Computed values

According to r²SCAN+rVV10 with HSE06 band edges, PrSF(001) (P4/nmm) deposited on GaAs(100) (F-43m) (remark: 4f levels left out) has a valence offset (film less substrate) of -2.25 eV and a conduction offset (film less substrate) of -1.47 eV.

At the r²SCAN+rVV10 with HSE06 band edges level, NiO(100) (Fm-3m) deposited on MgAl2O4(100) (Fd-3m) shows a valence offset (film less substrate) of 2.49 eV and a conduction offset (film less substrate) of -0.153 eV.

At the r²SCAN+rVV10 with HSE06 band edges level, InSe(0001) (P-6m2) deposited on KTbS2(0001) (R-3m) (remark: 4f levels left out) shows a valence offset (film less substrate) of -1.14 eV and a conduction offset (film less substrate) of -3.17 eV.

At the r²SCAN+rVV10 with HSE06 band edges level, P-3m1 CaI2(0001) on R-3m NaYS2(0001) shows a valence offset (film less substrate) of -2.79 eV and a conduction offset (film less substrate) of -1.70 eV.

At the r²SCAN+rVV10 with HSE06 band edges level, ZrSe2(0001) (P-3m1) deposited on MgAl2Se4(0001) (R-3m) shows a valence offset (film less substrate) of -0.459 eV and a conduction offset (film less substrate) of -1.57 eV.

According to r²SCAN+rVV10 with HSE06 band edges, NbFeSb(110) (F-43m) deposited on La2Hf2O7(110) (Fd-3m) has a valence offset (film less substrate) of 3.12 eV and a conduction offset (film less substrate) of -1.53 eV.

At the r²SCAN+rVV10 with HSE06 band edges level, LaYO3(110) (Pnma) deposited on ZnGa2O4(111) (Fd-3m), lattice match 3 shows a valence offset (film less substrate) of -0.256 eV and a conduction offset (film less substrate) of 1.68 eV.

According to r²SCAN+rVV10 with HSE06 band edges, La3TaO7(110) (Cmcm) deposited on NaLuS2(0001) (R-3m) has a valence offset (film less substrate) of -0.321 eV and a conduction offset (film less substrate) of 1.36 eV.

According to r²SCAN+rVV10 with HSE06 band edges, AlF3(10-14) (R-3c) deposited on Li2ZrF6(10-10) (P-31m), lattice match 2 has a valence offset (film less substrate) of -0.560 eV and a conduction offset (film less substrate) of 1.20 eV.

According to r²SCAN+rVV10 with HSE06 band edges, R-3 La4Ti3O12(0001) on Pnma LaFeO3(110) has a valence offset (film less substrate) of -0.872 eV and a conduction offset (film less substrate) of -0.0345 eV.

At the r²SCAN+rVV10 with HSE06 band edges level, Cu2GeS3(010) (Cc) deposited on InP(110) (F-43m) shows a valence offset (film less substrate) of 0.622 eV and a conduction offset (film less substrate) of 0.470 eV.

At the r²SCAN+rVV10 with HSE06 band edges level, I41/a CaMoO4(001) on Fd-3m Si(100) shows a valence offset (film less substrate) of -3.56 eV and a conduction offset (film less substrate) of 0.148 eV.

At the r²SCAN+rVV10 with HSE06 band edges level, I41/a BaMoO4(001) on P63/mmc WSe2(0001) shows a valence offset (film less substrate) of -2.93 eV and a conduction offset (film less substrate) of 1.18 eV.

At the r²SCAN+rVV10 with HSE06 band edges level, R-3c GaF3(10-14) on P-4m2 InGaP2(100) [zincblende (110)] shows a valence offset (film less substrate) of -5.95 eV and a conduction offset (film less substrate) of 0.0351 eV.

At the r²SCAN+rVV10 with HSE06 band edges level, PbZrO3(001) (Pbam) deposited on InGaP2(100) (P-4m2) [zincblende (110)] shows a valence offset (film less substrate) of -1.88 eV and a conduction offset (film less substrate) of -0.131 eV.

At the r²SCAN+rVV10 with HSE06 band edges level, Sr2NBr(0001) (R-3m) deposited on Ta3N5(001) (Cmcm) shows a valence offset (film less substrate) of -0.676 eV and a conduction offset (film less substrate) of -0.0329 eV.

At the r²SCAN+rVV10 with HSE06 band edges level, F-43m BP(110) on Cmce BaSiN2(010) shows a valence offset (film less substrate) of -0.660 eV and a conduction offset (film less substrate) of -2.85 eV.

At the r²SCAN+rVV10 with HSE06 band edges level, MgBr2(0001) (P-3m1) deposited on Tb2O2Te(101) (I4/mmm) (remark: 4f levels left out) shows a valence offset (film less substrate) of -4.91 eV and a conduction offset (film less substrate) of -1.22 eV.

According to r²SCAN+rVV10 with HSE06 band edges, GaSe(0001) (P-6m2) deposited on Na2PtO2(010) (Immm) has a valence offset (film less substrate) of -0.422 eV and a conduction offset (film less substrate) of -1.83 eV.

At the r²SCAN+rVV10 with HSE06 band edges level, P4/nmm SnO(001) on P212121 BeO2H2(011) shows a valence offset (film less substrate) of 4.06 eV and a conduction offset (film less substrate) of -3.30 eV.

According to r²SCAN+rVV10 with HSE06 band edges, HfO2(011) (Pbca) deposited on Sr3SiO5(110) (P4/ncc) has a valence offset (film less substrate) of -1.10 eV and a conduction offset (film less substrate) of -0.702 eV.

At the r²SCAN+rVV10 with HSE06 band edges level, I-42d MgSiAs2(001) on P42/nmc HfO2(001) shows a valence offset (film less substrate) of 4.02 eV and a conduction offset (film less substrate) of -0.528 eV.

According to r²SCAN+rVV10 with HSE06 band edges, NbRuSb(110) (F-43m) deposited on GaSb(110) (F-43m) has a valence offset (film less substrate) of -0.0121 eV and a conduction offset (film less substrate) of 0.367 eV.

At the r²SCAN+rVV10 with HSE06 band edges level, Xe(100) (Fm-3m) deposited on Ba2ZnN2(001) (I4/mmm), lattice match 2 shows a valence offset (film less substrate) of -6.42 eV and a conduction offset (film less substrate) of -0.631 eV.